DFT results

## Ga3AlP4 (Pmm2), neutral Al-on-Ga antisite (site 2 of 2), 32-atom cell, from the pure elements
PBE results
remark: doubtful: it includes the strain energy of another functional's geometry
E$_{form}$: -0.45 eV

## Ba$_2$YNbO$_6$ (Fm$\bar{3}$m, No. 225), (110) slab, 5.9 Å thick
r2SCAN results
ionization energy: 5.20 eV

## LaB6 (Pm-3m), (110) surface, 8.8 Å film
LDA results
N(E) within ~0.2 eV of E$_F$: 0.313 states/eV per atom

## PdSb2 (Pa-3), (001) surface, 9.7 Å film
SevenNet-l3i5 (machine-learned potential) results
surface energy γ: 0.35 J/m^2